Calculated properties

CsVO3 (cesium vanadium trioxide) in Pbcm, holes by HSE06+SOC (remark: The holes are so heavy that they may hop rather than move in bands, which the calculation assumes) => thermopower S with 1e+18 carriers/cm³ at 900 K 886 μV/K, thermopower S with 1e+19 carriers/cm³ at 900 K 687 μV/K, thermopower S with 1e+20 carriers/cm³ at 900 K 489 μV/K, thermopower S with 1e+21 carriers/cm³ at 900 K 289 μV/K
LaMgB3O7 in Cmme, conduction-band electrons by HSE06+SOC => thermopower S with 1e+18 carriers/cm³ at 900 K -779 μV/K, thermopower S with 1e+19 carriers/cm³ at 900 K -581 μV/K, thermopower S with 1e+20 carriers/cm³ at 900 K -382 μV/K, thermopower S with 1e+21 carriers/cm³ at 900 K -186 μV/K
Ba4Sr2Pd in C2/m by r²SCAN => abs(CQ) for Pd 53.5 MHz, highest zero-field quadrupole resonance frequency of the Pd nuclei 15.0 MHz
PbCo2(HPO3)3 in Cm by r2SCAN+U => square root of the per-axis mean-square displacement (MSD) of Pb at 298 K 0.122 angstrom, square root of the per-axis mean-square displacement (MSD) of Co at 298 K 0.087 angstrom, square root of the per-axis mean-square displacement (MSD) of H at 298 K 0.156 angstrom, square root of the per-axis mean-square displacement (MSD) of P at 298 K 0.081 angstrom, square root of the per-axis mean-square displacement (MSD) of O at 298 K 0.115 angstrom
RbBe2P3O10 in C2/c, substitutional Ba on the Rb site (Ba(Rb)) by r2SCAN with HSE06 band edges => ε(1+/1-) − Ev 5.52 eV, Ec − ε(1+/1-) 2.08 eV
Pd4Ag3Au in I4/mmm by r²SCAN => Au-site Vzz -4.94 ×10²¹ V/m², Au quadrupolar asymmetry parameter ηQ 0.00
Ag2Au3Zn8 in C2/m by r²SCAN => Ag quadrupolar asymmetry parameter ηQ 0.08
Mn4CoIrSi2 in P-4m2 by r²SCAN => Ir-site Vzz -5.84 ×10²¹ V/m², Ir quadrupolar asymmetry parameter ηQ 0.00
SrPuIrO6 in P-31c by r2SCAN+U => Ir-site Vzz 22.0 ×10²¹ V/m², Ir quadrupolar asymmetry parameter ηQ 0.55
HfFeRhIn in F-43m by r²SCAN => DOS at the Fermi level (SOC included) 0.37 per eV per atom
Na3Eu(CO3)3 in Ama2 by r²SCAN => square root of the per-axis mean-square displacement (MSD) of Na at 298 K 0.125 angstrom, square root of the per-axis mean-square displacement (MSD) of Eu at 298 K 0.078 angstrom, square root of the per-axis mean-square displacement (MSD) of C at 298 K 0.097 angstrom, square root of the per-axis mean-square displacement (MSD) of O at 298 K 0.121 angstrom
MgIn2SnAs4 in I-42m, Sn monovacancy (V(Sn)) by HSE => ε(2+/0) − Ev 0.55 eV, Ec − ε(2+/0) 0.37 eV